According to r2SCAN with semicore states, a Zn atom (bonded to 4 O at 1.92 to 2.06 Å) in a-InGaZnO (In:Ga:Zn = 2:3:1) (defect-free, melt-quenched sample 1) (remark: such values missed their lab check; a learned potential made the glass) has a ⁶⁷Zn quadrupole coupling C_Q (eQV_zz/h) of -18.9 MHz.
According to RPBE on rescaled PBEsol geometries, the Ag impurity on the (111) surface of Cu (copper) (Fm-3m, No. 225) (close-packed, square-faceted A steps separated by 12.4 Å terraces on unreconstructed vicinal (557), one Ag for every 7.6 Å of step) (remark: not checked against measurements) has a step binding energy (most stable step site vs. most stable terrace site, positive if the step is favored) of 0.18 eV, a change in step formation energy per unit length when Ag moves from a terrace site to a step site of -23 meV/Å, a log10 of the step-to-terrace site occupancy ratio (most stable site of each, dilute Boltzmann estimate at 25 °C) of 3.1, a log10 of the step-to-terrace site occupancy ratio (most stable site of each, dilute Boltzmann estimate at 200 °C) of 1.9 and a log10 of the step-to-terrace site occupancy ratio (most stable site of each, dilute Boltzmann estimate at 400 °C) of 1.4.
According to ωB97M-V//ωB97X-D3(BJ), gaseous In(OiPr)2⁺ (cation of: diisopropoxoindium) (remark: the ion is at best metastable) has a spin multiplicity of the ground state of 1.
At the r2SCAN+rVV10 level, one H2 molecule in amorphous Si28B6P4O75 (BPSG, 3 B : 2 P : 14 Si) (solute at rest in its lowest-energy site in one amorphous cell, centred 2.98 Å from the nearest atom of the solute-free host, minimum solute–host separation r(H–O) = 2.73 Å) (remark: the glass is a bond-switching model) shows a highest harmonic frequency of the guest (host atoms fixed) of 4350 1/cm, a 2nd highest harmonic frequency of the guest (host atoms fixed) of 270 1/cm, a 3rd highest harmonic eigenfrequency of the guest with the glass immobilised of 250 1/cm, a 4th highest harmonic vibrational wavenumber of the guest in the rigid glass of 190 1/cm and a 5th highest harmonic vibrational wavenumber of the guest in the rigid glass of 170 1/cm.
According to r2SCAN on r2SCAN+rVV10 geometries, an N atom (in N2; bonded to N) of reacted N2O (split into N2 (on Ni) and O (on Al and Ni)) on bare NiAl(110) (coverage 1.08 per nm²) (remark: other products may be lower) has a Bader effective charge of nitrogen in the ground state of 0.33 e, a Bader charge on N in the core-hole state, including the charge of the hole of -0.65 e and a Bader electrons gained by the adsorbate upon core-hole creation (overestimates the charge transfer) of 1.01.
At the LAK on r2SCAN geometries level, a Ga atom (bonded to 5 O; 3.30 Å from the defect) at interstitial H (charge -1; as H on metal; nearest metals Zn at 1.7 Å, In at 1.9 Å, Zn at 2.7 Å, In at 2.9 Å and Ga at 3.3 Å) in amorphous InGaZnO4 (remark: such values missed their lab check; a learned potential made the glass; usually not the lowest form at this charge; includes a lasting rearrangement of the glass) shows a ⁷¹Ga QCC (C_Q) of 13.1 MHz.
At the r2SCAN + one-dimensional multiphonon theory with HSE06 coupling level, a Li dopant on a Ga site (Li_Ga) in monoclinic gallium(III) oxide (Ga site, CN = 4 (O), d_avg = 1.84 Å, M = 3 μB (q = +1), 2 μB (q = 0), metastable at q = 0) (remark: the spin is unsure; the host also self-traps holes; from an extrapolated curve; such values missed their lab check badly, and real capture can be far faster) shows a hole capture cross section by direct multiphonon emission at 300 K for the defect in charge state 0 of 4.4e-17 cm².
At the ωB97X-D3(BJ) level, gaseous HCHO⁺ (doublet, cation of: formaldehyde) shows an energy of zero-point vibrations of 0.660 eV.
According to r2SCAN+rVV10, (cyclopentadienyl)tris(dimethylamido)hafnium adsorbed on a full inhibitor layer of (dimethylamino)trimethylsilane (bound by SiMe3(NMe2) → SiC5H14N* + ½ H2; 2.0 per nm²), less one molecule per cell, on bare (110) face of tungsten (slab cell with a surface area of 1.48 nm²) (remark: not checked against measurements) has a molecular adsorption energy (negative if bound) of -2.19 eV.
At the HSE06 on r2SCAN geometries level, an O atom (bonded to 1 Ga and 3 Zn; 3.08 Å from the defect) at an O vacancy holding two H (charge +2; as one H on metal and a hydroxyl; the missing O was bonded to 1 Ga and 2 Zn; nearest metals Ga at 1.8 Å, Zn at 1.9 Å, Zn at 2.9 Å, Ga at 3.3 Å and Zn at 3.4 Å) in a-InGaZnO (In:Ga:Zn = 1:1:4) (remark: such values missed their lab check; a learned potential made the glass) shows a ¹⁷O quadrupole coupling C_Q (eQV_zz/h) of -3.06 MHz.
At the GGA-PBEsol level, rutile TiO2 with 2 Al for Ti and 1 O vacancy in 8 formula units (lowest arrangement found, (110) film strained 50% of the way to the lattice of IrO2, space group Cm, the ideal rutile cell's axes a ≤ b) (remark: not checked against measurements) shows a lattice parameter a of 4.500 angstrom, a lattice constant b of 4.500 angstrom, a unit-cell edge length c of 3.052 angstrom, a V_f.u. of 30.89 Å3 and a max. cell-angle deviation from 90° of 1.6 °.
At the B3LYP-D4/C-PCM level, the second transition state in the aqueous cleavage of the Si-O bond of Si(OSi(OH)3)2(OH)-OSi(OH)3 (a cluster model of SiO2) by HF2⁻ (3 further explicit waters, etchant at 1 mol/L, associative path; at this point: Si-O breaks and H transfer) shows a Si(central)–O(leaving) bond length of 1.915 angstrom and an imaginary frequency magnitude of 628 1/cm.